At the DFT-PBEsol level, PdNiCo₁₀Fe₂Mn₂ (I4/mmm, No. 139) ((001)-plane biaxial strain: +2%) shows a density of states N(E) averaged over approximately E_F ± 0.4 eV of 1.371 states/eV per atom, a spin polarization around the Fermi energy of -7.25 %, a maximum local spin moment of 2.703 μB, a strain energy of 6.702 meV/atom and a mean in-plane stress (negative in compression) of 4.774 GPa. At the DFT-r2SCAN level, TaMoW₂S₈ (P6̄m2, No. 187) shows a density of states N(E) averaged over approximately E_F ± 0.4 eV of 0.167 states/eV per atom. At the DFT-PBE level, Ni₃Co₄Fe₇ (P4/mmm, No. 123) (ε_[001] = +1%, uniaxial) shows a density of states N(E) averaged over approximately E_F ± 0.4 eV of 0.941 states/eV per atom, a spin polarization around the Fermi energy of -61.48 %, a maximum local spin moment of 2.783 μB, a strain energy of 0.203 meV/atom and a uniaxial stress σ (positive in tension) of 0.395 GPa. According to DFT-r2SCAN, NiCo₄Si₁₀ (Immm, No. 71) (at 2 GPa) has a density of states N(E) averaged over approximately E_F ± 0.4 eV of 0.268 states/eV per atom. According to DFT-PBE, NbRu2IrO8 (Cmm2) (-1% uniaxial strain along [001]) has a density of states N(E) averaged over approximately E_F ± 0.4 eV of 0.477 states/eV per atom. According to DFT (LDA), CuBaF₄ (Cmc2₁, No. 36) (ε_[001] = -1%, uniaxial) (remark: doubtful) has a density of states N(E) averaged over approximately E_F ± 0.4 eV of 0.304 states/eV per atom, a strain energy of 0.308 meV/atom and a uniaxial stress σ (positive in tension) of -0.927 GPa. According to rev-vdW-DF2, Ti₄SSeTe₆ (Pm, No. 6) has a density of states N(E) averaged over approximately E_F ± 0.4 eV of 0.642 states/eV per atom. At the RPBE level, W2GeSi3 (Pm) (-1.5% uniaxial strain along [001]) shows a density of states N(E) averaged over approximately E_F ± 0.4 eV of 0.151 states/eV per atom. According to LAK, Ga₂Ni₉Nb (P4/mmm, No. 123) ((001)-plane biaxial strain: -1%) (remark: doubtful: the average over energy may be far from the value at the Fermi level itself, and can even change the other way) has a density of states N(E) averaged over approximately E_F ± 0.4 eV of 0.513 states/eV per atom. According to SCAN, AuInO (P4₂22, No. 93) has a density of states N(E) averaged over approximately E_F ± 0.4 eV of 0.212 states/eV per atom. At the DFT (LDA) level, W₂CsO₆ (Fd3̄m, No. 227) ((001)-plane biaxial strain: +1%) (remark: doubtful: the average over energy may be far from the value at the Fermi level itself, and can even change the other way) shows a density of states N(E) averaged over approximately E_F ± 0.4 eV of 0.503 states/eV per atom. According to DFT (LDA), FeB-type HfSi (Pnma) has a density of states N(E) averaged over approximately E_F ± 0.4 eV of 0.275 states/eV per atom. According to DFT-r2SCAN, Sc₂YP₃ (P4/mmm, No. 123) has a density of states N(E) averaged over approximately E_F ± 0.4 eV of 0.091 states/eV per atom. According to DFT-PBE, μ-Fe₇Nb₆ ((0001)-plane biaxial strain: +2%) has a density of states N(E) averaged over approximately E_F ± 0.4 eV of 1.213 states/eV per atom, a spin polarization around the Fermi energy of -8.07 %, a maximum local spin moment of 1.775 μB, a strain energy of 10.86 meV/atom and a mean in-plane stress (negative in compression) of 6.395 GPa. According to DFT-PBEsol, o-Ni₄B₃ ((001)-plane biaxial strain: -1%) has a density of states N(E) averaged over approximately E_F ± 0.4 eV of 0.338 states/eV per atom, a strain energy of 2.266 meV/atom and a mean in-plane stress (negative in compression) of -4.575 GPa. At the rVV10 level, Hf3Zr5Si8 (Pm) shows a density of states N(E) averaged over approximately E_F ± 0.4 eV of 0.306 states/eV per atom. According to DFT-PBE, Mo₃Si₃C₅ (Cm, No. 8) (in the unit cell of Nb₃Si₃C₅) has a density of states N(E) averaged over approximately E_F ± 0.4 eV of 0.360 states/eV per atom. According to SCAN, NiCo₂PtSi₈ (R3m, No. 160) has a density of states N(E) averaged over approximately E_F ± 0.4 eV of 0.211 states/eV per atom. At the PBE+D3(BJ) level, SnNb₃S₈ (R3m, No. 160) shows a density of states N(E) averaged over approximately E_F ± 0.4 eV of 0.522 states/eV per atom. According to DFT-PBEsol, Fe2Pt3 (R-3m) (spins alternating (11-20) planes) has a density of states N(E) averaged over approximately E_F ± 0.4 eV of 1.113 states/eV per atom and a maximum local spin moment of 2.659 μB. At the DFT-PBE level, Zn₁₀CdCa (P6/mmm, No. 191) (ε_[112̄0] = +1.2%, uniaxial) shows a density of states N(E) averaged over approximately E_F ± 0.4 eV of 0.364 states/eV per atom and a uniaxial stress σ (positive in tension) of 0.024 GPa. According to DFT-r2SCAN, Co₂NiSe₄ (Fd3̄m, No. 227) (under biaxial strain of -3% in the (001) plane, other dimensions fixed) has a density of states N(E) averaged over approximately E_F ± 0.4 eV of 0.417 states/eV per atom. At the TPSS level, TiHfN₂ (Cm, No. 8) shows a density of states N(E) averaged over approximately E_F ± 0.4 eV of 0.387 states/eV per atom. According to WC, AlCu₃Ni₂ (Pm, No. 6) ((001)-plane biaxial strain: +2.4%) has a density of states N(E) averaged over approximately E_F ± 0.4 eV of 0.786 states/eV per atom, a spin polarization around the Fermi energy of -24.65 % and a maximum local spin moment of 0.369 μB.